Computed values

We ran HSE06 on r2SCAN geometries on a Zn atom (bonded to 4 O; to 5 O without the defect; 2.36 Å from the defect) at an O vacancy (charge +2; the missing O was bonded to 2 In and 2 Zn; nearest metals In at 2.4 Å, Zn at 2.4 Å, In at 2.4 Å, Zn at 2.5 Å and Zn at 3.2 Å) in amorphous InGaZnO4 (cooled at 270 K/ps) (remark: such values missed their lab check; a learned potential made the glass) and found that its quadrupole coupling C_Q of ⁶⁷Zn is 20.7 MHz.